Computed values

Calculations on Pm-3m SrMg(110) on P4mm PbTiO3(100) with r2SCAN+rVV10 (remark: this method failed a lab check: work of separation) yield a work of separation W_sep of 1.92 J/m^2.
With r2SCAN+rVV10, we obtain for Li(110) grown on Ta5Si3(211) a work of separation W_sep of 2.25 J/m^2, a minimum interfacial distance of 2.45 angstrom and a contact potential difference V_CPD of -1.12 eV.
With r2SCAN+rVV10, we obtain for Ti4O5(001) grown on TiN(100) a work of separation W_sep of 3.17 J/m^2, a minimum interfacial distance of 2.03 angstrom and a contact potential difference V_CPD of -0.742 eV.
With r2SCAN+rVV10, we obtain for Sm(0001) grown on YPt3(111) a work of separation W_sep of 3.49 J/m^2, a minimum interfacial distance of 2.67 angstrom and a contact potential difference V_CPD of -1.12 eV.
Calculations on ThO2(110) grown on BaSiN2(010) with r2SCAN+rVV10 yield a work of separation W_sep of 0.829 J/m^2, a minimum interfacial distance of 2.67 angstrom and an interface dipole barrier of 0.903 eV.
With r2SCAN+rVV10, we obtain for P42/nmc ZrO2(100) on I-42d CuGaS2(110) a work of separation W_sep of 1.50 J/m^2, a minimum interfacial distance of 1.87 angstrom and an interface dipole barrier of -2.01 eV.
Calculations on SrN2O6(100) grown on AlAs(100) with r2SCAN+rVV10 yield a work of separation W_sep of 0.970 J/m^2, a minimum interfacial distance of 1.88 angstrom and an interface dipole barrier of -1.58 eV.
With r2SCAN+rVV10, we obtain for Ir(111)/Nb2O5(110) (B-type pentoxide structure) (remark: this method failed a lab check: a work of adhesion's change between two substrates) a work of separation W_sep of 1.28 J/m^2, an adhesion energy Wad (capped at twice the metal's surface energy) of 1.28 J/m^2 and a contact angle θ of 124 deg.
Calculations on BaMg2P2(0001) grown on BiGaO3(001) with r2SCAN+rVV10 yield a work of separation W_sep of 0.835 J/m^2, a minimum interfacial distance of 1.93 angstrom and an interface dipole barrier of -0.627 eV.
With r2SCAN+rVV10, we obtain for Cu3Ge(001) grown on HfSe2(0001), lattice match 2 (remark: this method failed a lab check: work of separation) a work of separation W_sep of 0.486 J/m^2.
With r2SCAN+rVV10, we obtain for YPd3(100) grown on Au(100), lattice match 2 a work of separation W_sep of 3.50 J/m^2, a minimum interfacial distance of 2.92 angstrom and a contact potential difference V_CPD of -1.58 eV.
With r2SCAN+rVV10, we obtain for P63/mmc LiNbO2(0001) on Pnma Ca2Si(100) a work of separation W_sep of 1.50 J/m^2, a minimum interfacial distance of 2.39 angstrom and an interface dipole barrier of -2.17 eV.
Calculations on YRh2(100) grown on Ca3WO6(010) with r2SCAN+rVV10 (remark: this method failed a lab check: work of separation) yield a work of separation W_sep of 1.89 J/m^2.
With r2SCAN+rVV10, we obtain for trigonal Si3N4(10-10) grown on Sb2Se3(100) a work of separation W_sep of 0.798 J/m^2, a minimum interfacial distance of 2.06 angstrom and an interface dipole barrier of -0.213 eV.
With r2SCAN+rVV10, we obtain for body-centered cubic W(110) grown on V2B3(010) a work of separation W_sep of 5.24 J/m^2, a minimum interfacial distance of 2.49 angstrom and a contact potential difference V_CPD of 0.907 eV.
With r2SCAN+rVV10, we obtain for PrHg(110) grown on cubic TaN(100), lattice match 2 a work of separation W_sep of 2.00 J/m^2, a minimum interfacial distance of 2.52 angstrom and a contact potential difference V_CPD of 0.278 eV.
Calculations on LaNi2(100) grown on RhSi(100) with r2SCAN+rVV10 yield a work of separation W_sep of 2.89 J/m^2, a minimum interfacial distance of 2.25 angstrom and a contact potential difference V_CPD of -1.94 eV.
With r2SCAN+rVV10, we obtain for Ag2O(110) grown on Si(110) a work of separation W_sep of 3.14 J/m^2, a minimum interfacial distance of 1.65 angstrom and an interface dipole barrier of -0.572 eV.
Calculations on Pmmn TaNi3(010) on Fm-3m MnO(100) with r2SCAN+rVV10 (remark: this method failed a lab check: work of separation) yield a work of separation W_sep of 2.97 J/m^2.
Calculations on NaF(100) grown on CaO(100) with r2SCAN+rVV10 yield a work of separation W_sep of 0.286 J/m^2, a minimum interfacial distance of 2.65 angstrom and an interface dipole barrier of -0.398 eV.
Calculations on NiSb(10-10) grown on SrN2O6(100) with r2SCAN+rVV10 (remark: this method failed a lab check: work of separation) yield a work of separation W_sep of 0.172 J/m^2.
Calculations on Nb2O5(100) grown on NaCl(110) with r2SCAN+rVV10 yield a work of separation W_sep of 0.586 J/m^2, a minimum interfacial distance of 2.29 angstrom and an interface dipole barrier of 0.445 eV.
With r2SCAN+rVV10, we obtain for YP(100) grown on cubic TaN(100), lattice match 2 a work of separation W_sep of 1.41 J/m^2, a minimum interfacial distance of 2.37 angstrom and a contact potential difference V_CPD of 0.979 eV.
Calculations on P63/m Si3N4(10-10) on F-43m GaAs(110) with r2SCAN+rVV10 yield a work of separation W_sep of 1.53 J/m^2, a minimum interfacial distance of 1.92 angstrom and an interface dipole barrier of 1.86 eV.